DFT results

Neutral B_i in Mg2YAg in Cmcm (32 atoms per supercell, pure elements as reference) was studied in PBEsol, where its formation enthalpy equals 1.02 eV. Within PET-OMat-S (machine-learned potential), neutral V_N (site 2 of 5) in InAl5N5As in P3m1 (36 atoms per supercell, pure elements as reference) is found to have a formation enthalpy of 4.97 eV. Neutral V_La in LaAs5 in P21/m (36-atom cell, As-rich growth conditions) was studied in r²SCAN, where its formation enthalpy equals 1.43 eV. Within r2SCAN+D3(BJ)-ATM, neutral V_Y in KYRuH6 in F-43m (72 atoms per supercell, pure elements as reference) (remark: doubtful: it includes the strain energy of another functional's geometry) is found to have a formation enthalpy of 6.88 eV. Neutral F_i in RbNaPtF6 in P312 (27 atoms per supercell, pure elements as reference) was studied in LDA (remark: doubtful: it includes the strain energy of another functional's geometry), where its formation enthalpy equals -0.32 eV. Within r2SCAN+rVV10, neutral Pt_S (site 3 of 3) in Pt4S3Se4Te in Cm (24 atoms per supercell, pure elements as reference) is found to have a formation enthalpy of 1.41 eV. Within PBEsol, neutral Ti_i in TiNbAlC in P-3m1 (32 atoms per supercell, pure elements as reference) is found to have a formation enthalpy of 3.10 eV. Within PET-OMat-S (machine-learned potential), neutral Ag_Cr in Rb2AgCrCl6 in Fm-3m (40 atoms per supercell, pure elements as reference) is found to have a formation enthalpy of 2.78 eV. Neutral Cs_i in Cs2Cu3HfF12 in R-3m (36 atoms per supercell, pure elements as reference) was studied in r2SCAN+rVV10 (remark: not the ground state; doubtful: it includes the strain energy of another functional's geometry), where its formation enthalpy equals -2.24 eV. Neutral N_i in NbWGeSi3 in P4mm (24 atoms per supercell, pure elements as reference) was studied in PBEsol, where its formation enthalpy equals 2.38 eV. Within SevenNet-0 (machine-learned potential), neutral V_Si (site 3 of 8) in Si8Ge5Sn3 in P1 (32 atoms per supercell, pure elements as reference) is found to have a formation enthalpy of 0.51 eV. Within PET-MAD-S 1.6 (machine-learned potential), neutral Mo_Ag in Mo5Ag2 in I4/mmm (35-atom cell, Ag-rich growth conditions) is found to have a formation enthalpy of -0.68 eV. Neutral Cu_Nb in NbRu2Cu in P4/mmm (32 atoms per supercell, pure elements as reference) was studied in r2SCAN+SOC, where its formation enthalpy equals 2.40 eV. Within r²SCAN, a neutral C-on-N antisite (next to 6 Zr) in Zr4NbCN4 in R-3m (30-atom cell, from the pure elements) is found to have a formation enthalpy of 1.62 eV. Within HSE06, neutral V_Ti in Ti3AuC in Pm-3m (40 atoms per supercell, pure elements as reference) (remark: doubtful: it includes the strain energy of another functional's geometry) is found to have a formation enthalpy of 4.19 eV. Within rVV10, neutral V_Te (next to 6 Sb) in Ge3Sb2Se3Te3 in P1 (33 atoms per supercell, pure elements as reference) is found to have a formation enthalpy of 1.14 eV.